First-principles data

r²SCAN predicts that a pair of substitutional Ru and Cl atoms on the Mo sublattice of Mo in Im3̄m, cubic (108-site supercell, 4.76 Å apart, on lattice sites 4.46 Å apart, sharing no host neighbours) has a nearest Cl–Mo separation of 2.51 Å and an off-center displacement of Cl of 0.41 Å.